Calculated properties

Q: What does r2SCAN+U+V give for CsRb2VTe4 (Pnma) (element: V)?
A: The average Hubbard interaction ⟨U⟩ by the linear-response (LR) method at the r2SCAN level is 5.15 eV and the r2SCAN linear-response inter-site V averaged over the ligands is 0.19 eV.